crystal, symmetry, system, theory, remark, result
ordered Co₂Hf₀.₅Zr₀.₅Si₂, Cmmm, shear strain of +3.6% between the [010] and [100] directions, DFT-PBE, -, mean density of states in a window of roughly ±0.2 eV centred on E_F 0.508 states/eV per atom; ΔE vs. the undeformed cell 6.293 meV/atom; shear stress 4.149 GPa
SnGaCo₂, P4/mmm, P = 9 GPa, DFT-PBE, "doubtful: the average over energy may be far from the value at the Fermi level itself, and can even change the other way", mean density of states in a window of roughly ±0.2 eV centred on E_F 0.436 states/eV per atom; spin polarization near E_F 20.82 %
ZrWS₂Te₂, P-6m2, +1% (0001) biaxial strain, rVV10, -, mean density of states in a window of roughly ±0.2 eV centred on E_F 0.571 states/eV per atom
Sn₂CuAgNi₄, R-3m, -0.8% (0001) biaxial strain, DFT (LDA), -, mean density of states in a window of roughly ±0.2 eV centred on E_F 0.562 states/eV per atom
ZnPtSc₄, C2/m, -, PBE+rVV10L, -, mean density of states in a window of roughly ±0.2 eV centred on E_F 1.405 states/eV per atom
ordered Sn₀.₅Ge₀.₅Pb₃, P-42m, -0.75% (001) biaxial strain, DFT-PBEsol, -, mean density of states in a window of roughly ±0.2 eV centred on E_F 0.253 states/eV per atom
TiVCN, R3m, uniaxial strain ε = +1% along [1-100], DFT-PBEsol, -, mean density of states in a window of roughly ±0.2 eV centred on E_F 0.417 states/eV per atom; mean Fermi velocity ⟨v_F⟩ 4.358 10⁵ m/s; ΔE vs. the undeformed cell 1.435 meV/atom; uniaxial normal stress (compression negative) 4.950 GPa
MnFe₃, Pm-3m, -, BLYP, doubtful, mean density of states in a window of roughly ±0.2 eV centred on E_F 1.561 states/eV per atom; mean Fermi velocity ⟨v_F⟩ 3.054 10⁵ m/s
TiMo2, Fmmm, +0.5% biaxial strain in the (010) plane, DFT-PBEsol, -, mean density of states in a window of roughly ±0.2 eV centred on E_F 1.045 states/eV per atom; mean Fermi velocity ⟨v_F⟩ 4.617 10⁵ m/s; ΔE vs. the undeformed cell 0.647 meV/atom; avg. in-plane stress (+ = tension) 1.631 GPa
VTiSi₄, Amm2, -, DFT-PBEsol, -, mean density of states in a window of roughly ±0.2 eV centred on E_F 0.525 states/eV per atom
InNi₂Sb, Immm, P = 8 GPa, rSCAN, -, mean density of states in a window of roughly ±0.2 eV centred on E_F 0.465 states/eV per atom; mean Fermi velocity ⟨v_F⟩ 4.719 10⁵ m/s
In₂Ti₄CO, P-3m1, -1.5% (0001) biaxial strain, DFT-PBEsol, -, mean density of states in a window of roughly ±0.2 eV centred on E_F 0.521 states/eV per atom; ΔE vs. the undeformed cell 5.621 meV/atom; avg. in-plane stress (+ = tension) -4.117 GPa
ordered Zr₀.₂₅Ti₀.₇₅Si, Pm, uniaxial strain ε = -3% along [010], DFT-PBE, -, mean density of states in a window of roughly ±0.2 eV centred on E_F 0.335 states/eV per atom; ΔE vs. the undeformed cell 9.461 meV/atom; uniaxial normal stress (compression negative) -6.036 GPa
YCI, -, "ultrathin sheet, isotropic in-plane strain of +1.2%", rSCAN, -, mean density of states in a window of roughly ±0.2 eV centred on E_F 0.314 states/eV per atom
L10 NiCu, P4/mmm, -1.6% biaxial strain in the (001) plane, DFT (LDA), doubtful, mean density of states in a window of roughly ±0.2 eV centred on E_F 1.030 states/eV per atom
Bi₃AlSc₂, P-6m2, -, revPBE, -, mean density of states in a window of roughly ±0.2 eV centred on E_F 0.383 states/eV per atom